DFT results

ZnTe (space group F-43m)
functional: perturbation theory (r²SCAN)
high-frequency dielectric constant ε∞ used in the AMSET calculation: 7.8

AgZn₂GaS₄ (space group #121)
functional: perturbation theory (r²SCAN)
high-frequency dielectric constant ε∞ used in the AMSET calculation: 5.9

Sr₃Ge₂O₇ (space group #139)
functional: perturbation theory (r²SCAN)
high-frequency dielectric constant ε∞ used in the AMSET calculation: 3.9

chalcopyrite AgInTe₂
functional: perturbation theory (r²SCAN)
high-frequency dielectric constant ε∞ used in the AMSET calculation: 9.8

monoclinic ZnWO₄
functional: perturbation theory (r²SCAN+U)
high-frequency dielectric constant ε∞ used in the AMSET calculation: 4.8

ordered BeSn₀.₅Si₀.₅As₂ (space group #82)
functional: perturbation theory (r²SCAN)
high-frequency dielectric constant ε∞ used in the AMSET calculation: 10.6

CsPO₃ (space group #14)
functional: perturbation theory (r²SCAN)
high-frequency dielectric constant ε∞ used in the AMSET calculation: 2.5

chalcopyrite NaPN2 (space group I-42d)
functional: perturbation theory (r²SCAN)
high-frequency dielectric constant ε∞ used in the AMSET calculation: 3.8